DFT results

- orthorhombic ordered Si0.5Ge0.5 (space group Pmma): rSCAN calculated minimum direct band gap 0.797 eV
- hexagonal WSb (space group P63/mmc), constrained to the CrSb lattice: DFT-LDA density of electronic states g(E) within roughly 0.2 eV on either side of the Fermi level 1.051 states/eV per atom